Computed values

- Zr4Ga2Se3S5 (space group Cm): DFT (PBEsol) density 4.606 g/cm³, mean distance to the nearest neighbour 2.636 Å, lattice constant a 12.48 Å, lattice constant b 7.203 Å, lattice constant c 7.236 Å, β of the conventional cell 91.60 °
- Mo3WPt8 (space group Immm): r2SCAN meta-GGA density 18.29 g/cm³, mean distance to the nearest neighbour 2.607 Å, lattice constant a 4.463 Å, lattice constant b 7.727 Å, lattice constant c 10.70 Å, mean distance from Mo to its 14 nearest neighbours 2.870 Å
- ScNaAsPO₇ (space group #1): HSE06 hybrid DFT density 3.455 g/cm³, mean distance to the nearest neighbour 1.697 Å, lattice constant a 4.725 Å, lattice constant b 5.484 Å, lattice constant c 5.565 Å, mean distance from As to its 4 nearest neighbours 1.689 Å
- MnCo2Ni4Pt (space group Fmm2): r2SCAN meta-GGA density 10.71 g/cm³, mean distance to the nearest neighbour 2.511 Å, lattice constant a 5.078 Å, lattice constant b 8.287 Å, lattice constant c 8.886 Å, mean distance from Ni to its 12 nearest neighbours 2.544 Å
- In4B4P2Sb5As (space group Fmm2): r2SCAN meta-GGA density 5.611 g/cm³, mean distance to the nearest neighbour 2.384 Å, lattice constant a 7.905 Å, lattice constant b 7.950 Å, lattice constant c 23.51 Å, mean distance from Sb to its 2 nearest neighbours 2.357 Å
- Cu3Ag6Pd3Sn4 (space group Cm): r2SCAN meta-GGA density 10.03 g/cm³, mean distance to the nearest neighbour 2.778 Å, lattice constant a 9.815 Å, lattice constant b 9.307 Å, lattice constant c 7.686 Å, β of the conventional cell 129.7 °
- Fe-Pd-Pt compound Fe₄Pd₃Pt₂ (space group #44): r2SCAN meta-GGA density 12.28 g/cm³
- nickel palladium tin antimonide Ni₆Pd₂Sn₃Sb (space group #25): r2SCAN meta-GGA density 8.983 g/cm³, mean distance to the nearest neighbour 2.552 Å, lattice constant a 4.332 Å, lattice constant b 5.074 Å, lattice constant c 8.770 Å, mean distance from Pd to its 6 nearest neighbours 2.611 Å
- barium nickel platinum germanide Ba₂NiPtGe₆ (space group #38): r2SCAN meta-GGA density 7.645 g/cm³, mean distance to the nearest neighbour 2.642 Å, lattice constant a 6.404 Å, lattice constant b 6.429 Å, lattice constant c 10.17 Å, mean distance from Ni to its 5 nearest neighbours 2.438 Å
- Ta4AgAu (space group P1): r2SCAN meta-GGA density 15.98 g/cm³, mean distance to the nearest neighbour 2.775 Å, mean distance from Au to its 14 nearest neighbours 3.058 Å, mean distance from Ag to its 14 nearest neighbours 3.061 Å
- titanium vanadium oxide TiVO₄ (space group #109): r2SCAN meta-GGA density 4.439 g/cm³, mean distance to the nearest neighbour 1.858 Å, lattice constant a 6.448 Å, lattice constant c 5.859 Å, mean distance from V to its 6 nearest neighbours 1.931 Å, mean distance from Ti to its 6 nearest neighbours 1.965 Å
- In₄Zn₂Se₅S₃ (space group #6): rev-vdW-DF2 density 5.072 g/cm³, mean distance to the nearest neighbour 2.518 Å, lattice constant a 6.925 Å, lattice constant b 4.002 Å, lattice constant c 12.97 Å, β of the conventional cell 100.1 °
- manganese iron cobalt germanide Mn₅Fe₇Co₂Ge₂ (space group #6): r2SCAN meta-GGA density 7.989 g/cm³, mean distance to the nearest neighbour 2.461 Å, lattice constant a 7.063 Å, lattice constant b 4.083 Å, lattice constant c 7.092 Å, β of the conventional cell 109.3 °
- Ni-Cu-Ag-Zn compound NiCuAg₅Zn (space group #47): r2SCAN meta-GGA density 9.883 g/cm³, mean distance to the nearest neighbour 2.745 Å, lattice constant a 3.806 Å, lattice constant b 5.651 Å, lattice constant c 5.680 Å, mean distance from Cu to its 12 nearest neighbours 2.763 Å
- MnCo₄AgTe₇Se (space group #160): r2SCAN meta-GGA density 7.106 g/cm³, mean distance to the nearest neighbour 2.526 Å, lattice constant a 7.637 Å, lattice constant c 19.02 Å, mean distance from Se to its 4 nearest neighbours 2.458 Å, mean distance from Te to its 4 nearest neighbours 2.597 Å
- manganese iron cobalt germanide MnFe₄Co₆Ge (space group #44): r2SCAN meta-GGA density 8.433 g/cm³, mean distance to the nearest neighbour 2.450 Å, lattice constant a 4.027 Å, lattice constant b 5.697 Å, lattice constant c 12.09 Å, mean distance from Mn to its 8 nearest neighbours 2.480 Å